At the DFT-HSE06 level, Ir3PtRh4 (R-3m) shows a bulk elastic modulus of 332 GPa.

At the BLYP+D3(BJ) level, CdIn2S2Se2 (C2) shows an E_f of -0.71 eV per atom.

According to DFT-r2SCAN, Ca2IrGaN (P4/mmm) has a density of electronic states g(E) within roughly 0.4 eV on either side of the Fermi level of 0.436 states/eV per atom and a highest Gamma-point phonon wavenumber of the calculated cell of 873.0 cm^-1.

At the DFT-PBEsol level, MgZn5S6 (Pmm2) shows a cell volume per atom of 19.7 A^3/atom.